Computed values

| Crystal | Symmetry | Case | Method | Remark | Conduction-band effective mass [m0] |
|---|---|---|---|---|---|
| Ba2MnS3 | Pnma, #62 | - | PBEsol | not the ground state | 1.31 |
| Pb2KCuS2F2 | P-4m2 | - | r2SCAN | - | 0.53 |
| Mg6TiO8 | Fm-3m, #225 | +2% uniaxial strain parallel to [001] | LAK | doubtful | 3.22 |
| C5H5ClIAs | P21/m, #11 | P = 1 GPa | HSE06+D3(BJ) | doubtful | 1.49 |